Simulation summary

Calculations on Zr₂CuGe [P2₁/m] with r²SCAN yield a formation energy from the elements of -0.58 eV per atom. Calculations on alumina (Al₂O₃) [C2/m] with r²SCAN yield a formation energy from the elements of -3.22 eV per atom. Measurements on Al2O3 (phase not stated) find a formation enthalpy of -1669.8 kJ/mol (298 K).